First-principles data

Formula & Case & Functional & Remark & Result \\
\hline
freestanding (100)-oriented antipolar Pbca HfO$_2$ thin film with a thickness of 6 cation layers & Miller indices based on a 10.0 × 5.2 × 5.0 Å unit cell, replacement of 3 O with 2 N, 1 such per 26 Å² cell on each surface & r2SCAN on r2SCAN+rVV10 geometries & not checked against measurements; the bare film is only metastable & substitution energy relative to the bare film per 3 O replaced with 2 N, with NH$_3$ as reactant and H$_2$O as product (negative if favourable) 5.070 eV \\
isolated slab with 6 metal-atom layers built from bulk ferroelectric Pca21 Hf$_{0.5}$Zr$_{0.5}$O$_2$ in the (010) orientation & polarization along c, alternating Hf and Zr planes, 1 O per 27 Å² cell on each surface replaced by 2 Cl each & HSE06 on r2SCAN+rVV10 geometries & not checked against measurements; the bare film is only metastable & E(products) − E(reactants) per O replaced by 2 Cl when the clean slab reacts with HCl and liberates H$_2$O -1.342 eV; ΔIP vs. bare film (bulk VBM reference, mean of both surfaces) 1.19 eV \\
isolated slab with 8 metal-atom layers built from bulk ferroelectric Pca21 ZrO$_2$ in the (011) orientation & c-axis polarization, 3 HF added to each side of the slab, in-plane cell area 38 Å² & LDA on r2SCAN+rVV10 geometries & not checked against measurements; includes the effect of the field from its faces' net charge; the bare film is only metastable & binding energy per adsorbed HF relative to the pristine film (negative for favorable binding) -2.154 eV \\
freestanding AlN thin film with (0001) orientation and 6 cation layers derived from the wurtzite structure (P63mc) & 2×2 supercell, 4 OH⁻ adsorbed on the positive surface and as many H⁺ on the negative surface per 33 Å² cell & PBEsol on r2SCAN+rVV10 geometries & not checked against measurements; unsure, as the film's gap is nearly or fully closed in r2SCAN+rVV10; includes the effect of the field from its faces' net charge; the bare film is only metastable & adsorption energy ΔE$_{ads}$ of H$_2$O on the bare slab, normalized per pair of surface charges added (negative if stabilizing) -4.043 eV \\
freestanding ZnO thin film with (0001) orientation and 6 cation layers derived from the wurtzite structure (P63mc) & 2 by 2 cell, the positive face taking up 4 F⁻ and the negative face the same number of H⁺ for every 36 Å² & r2SCAN+rVV10 & not checked against measurements; the relaxation didn't fully converge; unsure, as the film's gap is nearly or fully closed in r2SCAN+rVV10; without spin, though a triplet is lower in r2SCAN+rVV10; includes the effect of the field from its faces' net charge; the bare film is only metastable & adsorption energy ΔE$_{ads}$ of HF on the bare slab, normalized per pair of surface charges added (negative if stabilizing) -1.102 eV \\